DFT results

When Ca$_{2}$FeH$_{6}$Pd [Fm$\bar{3}$m] (temperature: 600, bands: hse06, doping: 21) is calculated with Boltzmann transport at a constant relaxation time (r²SCAN's bands fitted to HSE06's, with spin-orbit coupling), the S (n-type, 10²¹ cm⁻³, 600 K, constant τ) is -121 μV K⁻¹, the conductivity mass for n-type doping of 10²¹ cm⁻³ at 600 K is 1.11 m0, the N$_{v}$*K* at 600 K for an electron density of 10²¹ cm⁻³ is 2.9, the n-type PF_max (600 K, τ = 10 fs) is 37.8 μW/(cm K²), the n-type PF_max (best axis, 600 K, τ = 10 fs) is 37.8 μW/(cm K²) and the n-type power factor anisotropy at 600 K (best-axis peak over worst-axis value at the same doping) is 1.0.